According to r2SCAN molecular dynamics, the recoil ejection of Cl from the surface of reconstructed bare m-HfO2 (001), with O swapped for 2 Cl at 2.8 nm⁻² (one trajectory with 7.568 eV imparted along the outward normal to Cl lying 2.26 Å below the uppermost atom and held to the surface by 3 Cl-Hf bonds, 1.06 nm² surface cell at 0 K) has a magnetization integrated over the atomic spheres of the Cl at 73.26 fs of 0.00 μB, a magnetization integrated over the atomic spheres of the Cl at 89.57 fs of 0.23 μB and a magnetization integrated over the atomic spheres of the Cl at 104.3 fs of 0.28 μB.
According to r2SCAN molecular dynamics, the recoil ejection of Cl from the surface of initially bare cubic TaN(100), then modified (N replaced by 3 Cl: 5.2 per nm²) (single trajectory, topmost Cl bonded to 4 Ta atoms of the slab and given 5.059 eV of kinetic energy along the outward normal, 0.77 nm² supercell, T = 0 K) (remark: the fragment may still share charge with the slab where its flight was stopped) has a magnetization integrated over the atomic spheres of the Cl at 10 fs of 0.00 μB, a magnetization integrated over the atomic spheres of the Cl at 21.41 fs of 0.00 μB, a magnetization integrated over the atomic spheres of the Cl at 34.43 fs of 0.00 μB, a magnetization integrated over the atomic spheres of the Cl at 46.85 fs of 0.00 μB, a magnetization integrated over the atomic spheres of the Cl at 63.48 fs of 0.00 μB and a magnetization integrated over the atomic spheres of the Cl at 80.32 fs of 0.00 μB.